Cl5 H11 N3 V1 (space group Pnma, #62) by r2SCAN+U+rVV10 -> electron effective mass m* 6.50 m_0
Cl4 Na2 Sr1 (space group Cmcm, #63) by r2SCAN+rVV10 -> slope of Eg versus pressure -22.2 meV/GPa, computed volume deformation potential of the band gap aV 0.63 eV, K 28.6 GPa
MgTi2Rh3 (space group P4/mmm) by r2SCAN -> absorption cross section per unit volume of a small sphere in water from 400 to 700 nm 10 μm²/μm³, absorption cross section per unit volume of a small sphere in water from 700 to 1350 nm 5.5 μm²/μm³
Au1 Pd2 Sr4 (space group Cm, #8) by r2SCAN -> PDOS(EF) of strontium 4d orbitals per eV per atom of Sr 0.41, PDOS(EF) of palladium 4d orbitals per eV per atom of Pd 0.061, PDOS(EF) of gold 5d orbitals per eV per atom of Au 0.023